Calculated properties

1. bare TiN(100), reaction [C4H9S]* + WOCl4 → Cl* + [C4H9S]WOCl3 at a full inhibitor layer of butanethiol (bound by BuSH → C4H9S* + ½ H2; 5.6 per nm²), 1.78 nm² cell: optB88-vdW//r²SCAN+rVV10 (remark: not checked against measurements; from a constrained structure, not a true saddle; the reference layer relaxed to a lower form; the top may be a constrained point on the way into the layer) ΔE‡ relative to the separated reactants 1.10 eV
2. OH-covered m-HfO$_2$($\bar{1}$11) (terminal hydroxyls: 2.3 nm⁻², bridging hydroxyls: 2.3 nm⁻²), (cyclopentadienyl)tris(dimethylamido)hafnium adsorbed, 1.31 nm² of surface per supercell: rev-vdW-DF2//r²SCAN+rVV10 (remark: not checked against measurements) molecular adsorption energy (negative if bound) -1.07 eV
3. bare W(110), reaction Mo(PhEt)2 → C16H19Mo* + H* (by C-H scission; Mo(PhEt)2 = bis(ethylbenzene)molybdenum) at a full inhibitor layer of aniline (bound by aniline → C6H6N* + ½ H2; 2.7 per nm²), 1.48 nm² cell: rev-vdW-DF2//r²SCAN+rVV10 (remark: not checked against measurements) surface reaction barrier starting from the adsorbed state 1.27 eV
4. amorphous SiO$_2$ with 4.1×10¹⁴ OH/cm², reaction [C6H5O]* + MoCl5 → Cl* + [C6H5O]MoCl4 at a full inhibitor layer of phenol (bound by phenol + OH* → C6H5O* + H2O; 4.1 per nm²), less one molecule per cell,, 1.45 nm² of surface per supercell: r²SCAN+rVV10 (remark: an unconfirmed saddle; one patch of a glass that a learned potential made; the slab has a lower form) Bader net atomic charge of the reacting Si at the saddle point 3.28 e, Bader net atomic charge of the reacting O at the saddle point -1.35 e, Bader net atomic charge of the reacting Mo at the saddle point 2.11 e, Bader net atomic charge of the reacting Cl at the saddle point -0.60 e